monoclinic W3MoSeS5Te2 (Pm, No. 6) / PW91 / calculated band gap 0.7 eV
α-quartz GeO2 (P3_221, No. 154), (0001)-oriented surface, 9.5 Å film / DFT-PBEsol / calculated band gap 3.3 eV [lab value: bulk GeO2 (hexagonal, quartz type, P3121): band gap = 6.6 eV]